Calculated properties

IrMoPd (P2/m)
functional: r²SCAN
volume: 14.8 Å³ per atom